First-principles data

loss of one H atom from adsorbed BHBr$_2$ to the W(110) surface, leaving BBr$_2$* and H*
functional: rev-vdW-DF2
length of the breaking B-H bond in the transition state: 1.98 Å
absolute value of the transition-state imaginary frequency, frozen slab: 767 1/cm
net charge on the adsorbate at the saddle point (Bader partitioning): -0.95 e
ZPE correction to the forward barrier: -0.12 eV

methylated a-SiO$_2$ representing SiOCH, with surface densities of 2.8 nm⁻² for Si-CH$_3$ and 1.4 nm⁻² for OH, reaction OH* + BuPO3H2 → O2P(OH)Bu* + H2O (BuPO3H2 = butylphosphonic acid), supercell area of 1.45 nm²
functional: rev-vdW-DF2//r2SCAN+rVV10
remark: r2SCAN+rVV10 missed its lab check on barriers; one patch of a glass that a learned potential made; the slab may have a lower form
ΔE‡ (from the adsorbed state): 0.80 eV
E$_{TS}$ − E(separated reactants): -0.39 eV

free pair of neutral xenon and bismuth atoms, spin treatment: unrestricted, state: lowest found
functional: scalar-relativistic r2SCAN
net number of unpaired spins at a separation of 1.8 Å: 1
net number of unpaired spins at a separation of 2 Å: 1
net number of unpaired spins at a separation of 2.2 Å: 1
net number of unpaired spins at a separation of 2.4 Å: 1
net number of unpaired spins at a separation of 2.6 Å: 1
net number of unpaired spins at a separation of 2.8 Å: 3

Rh2Si [Pnma], (110) surface, outer planes as cut: Rh/Rh/Rh/Rh at depths of 0.0/0.4/0.6/1.0 Å, axes: 5.5 × 3.9 × 7.4 Å
functional: optB88-vdW//rev-vdW-DF2
remark: not checked against measurements
surface energy σ (at mid-range chemical potentials): 2.54 J m-2

amorphous In-Ga-Zn oxide (In:Ga:Zn = 4:1:1), metal with a share of the trapped electrons at interstitial H (charge -1; with two electrons trapped on metals)
functional: r²SCAN
remark: such values missed their lab check, which had only other elements; a learned potential made the glass; some sites may ionize in a larger cell; some sites aren't minima in HSE06; most sites include a lasting rearrangement of the glass; most sites are probably less stable than at charge +1
mean magnitude of the ¹¹⁵In quadrupolar coupling constant C_Q over the 4 sites coordinated by 5 O: 265 MHz

gas-phase reaction Hf(CH3)2Cp2 + Si(NH2)4 → Hf(NHSi(NH2)3)(CH3)2Cp + CpH, second reactant: a molecular model of an amino group; surface modeled: silicon nitride
functional: ωB97M-V//ωB97X-D3(BJ)
remark: not checked against measurements; another of the model's groups binds in the highest saddle, which may lie too low
enthalpy of the singlet transition state relative to the separated reactants at 298 K: 97.9 kJ/mol

wurtzite ZnO with Mg on 8.33% of the cation sites, stress-free, one quasi-random Zn44Mg4O48 cell
functional: r2SCAN+rVV10
remark: not checked against measurements
electromechanical coupling factor kt²: 9.4 %

4H-silicon carbide [P6$_3$mc], B$_{i}$ defect, M$_{tot}$ = 0 μ_B at q = +3, M$_{tot}$ = 1 μ_B at q = +2, metastable state at q = +3
functional: HISS
generalised configuration coordinate offset ΔQ between the +3 and +2 charge states: 0.84 amu^½ Å
largest atom displacement on changing charge state, +3/+2: 0.13 Å

phosphorus-doped oxide (PSG) with 1 P per 8 Si (Si$_{32}$P$_4$O$_{74}$ cell), reaction Si-O + H2O → Si-OH + H-O of one molecule with one Si-O bond, single reaction site picked for a low TS: breaking bond 1.63 Å, first shell of attacked Si 4 O, first shell of leaving O 2 Si, angle at leaving atom 126°
functional: r2SCAN on r2SCAN+rVV10 geometries
remark: barely checked against measurements; the glass is a bond-switching model; probably about 0.2 eV too low, to judge by coupled cluster on molecules
transition state energy E$_{TS}$ (referenced to the free gas and pristine glass): 0.48 eV
transition-state energy above the molecule's lowest state beside the bond: 0.71 eV

the reaction CH3CHCH* → CH3CCH* + H* on Al-terminated Al3Ta(110)
functional: r2SCAN+rVV10//rev-vdW-DF2
remark: not checked against measurements
ΔE of reaction with adsorbates at infinite separation: 0.68 eV

organosilicate glass (SiCOH) with CH3/Si = 2/3 (Si$_{27}$C$_{18}$O$_{45}$H$_{54}$ model), reaction Si-O + H2S → Si-SH + H-O of one molecule with one Si-O bond, lowest value found among bonds of this type
functional: r2SCAN on r2SCAN+rVV10 geometries
remark: the same calculation in r2SCAN+rVV10 missed its lab check on reaction energies; the glass is a bond-switching model
Δ$_r$E relative to the infinitely separated molecule and glass, negative if exoergic: 0.44 eV

surface reaction CH$_2$CHCCH$_2$(ads) + O(ads) → CH$_2$CCHCH(ads) + OH(ads) on Rh(111)
functional: harmonic transition-state theory on r2SCAN+rVV10//rev-vdW-DF2
remark: the same calculation in rev-vdW-DF2 missed its lab check on barriers; the slab's lower magnetic state isn't used
log10 of the site-normalized forward rate constant in s⁻¹ at unit coverages, 200 °C: -0.6
log10 of the site-normalized forward rate constant in s⁻¹ at unit coverages, 300 °C: 1.8
log10 of the site-normalized forward rate constant in s⁻¹ at unit coverages, 400 °C: 3.5
300 °C reverse rate constant per site at unit coverages, log10(k/s⁻¹): 1.8

low-density a-InGaZnO$_4$ (ρ = 5.53 g/cm³), O atom (neighbours Ga at 1.85 Å (which has 4 O), Zn at 1.89 Å (4 O), In at 2.10 Å (5 O)), pristine, quenched model 3
functional: r²SCAN
remark: not checked against measurements; a learned potential made the glass
initial-state chemical shift of the O 1s binding energy from its mean in the defect-free film: -0.26 eV

layer of H adatoms on the (100) surface of HfN with mixed Hf-N termination, A = 1.03 nm²
functional: rev-vdW-DF2
remark: the program warned about an electronic state
work function at a coverage of 11.7 per nm²: 4.95 eV
Bader net charge per adsorbed species (mean) at 11.7/nm²: -0.50 e
work function at a coverage of 13.6 per nm²: 5.32 eV
Bader net charge per adsorbed species (mean) at 13.6/nm²: -0.48 e
work function at a coverage of 15.6 per nm²: 5.73 eV
Bader net charge per adsorbed species (mean) at 15.6/nm²: -0.47 e

amorphous Al2O3 between TiN(001) electrodes with 5.2 more O per nm², Ti atom (bonded to 1 O at 1.80 Å and 5 N at 2.08 to 2.27 Å; in the electrode's outer plane) in a stack
functional: r²SCAN
remark: one small model of the interface; the stack has a lower, rebuilt form
ground-state Bader charge of Ti: 2.07 e

(22$\bar{4}$5) symmetric tilt boundary about the [1$\bar{1}$00] axis in hexagonal close-packed Hf
functional: RPBE
remark: not checked against measurements; may depend on the cell's size; the boundary is a wide layer
separation work: 2.86 J m-2